Simulation summary

crystal; system; method; remark; E_rxn (non-interacting reactants to non-interacting products) [eV]; reaction energy from isolated reactants to adsorbed products (before desorption) [eV]; volatile by-product desorption energy [eV]
α-cristobalite SiO2(101) with 4.9 single silanols per nm²; "reaction O-SiH2(NEt2)* + H2O2 → O-SiH2(OOH)* + HNEt2 (co-reactant's ligand exchange; following O-H* + SiH2(NEt2)2 → O-SiH2(NEt2)* + HNEt2; the grafted Si is bonded to one O of the surface), 1.63 nm² cell"; RPBE//r2SCAN+rVV10; "not checked against measurements; other bonds change too"; -0.60; -0.66; 0.06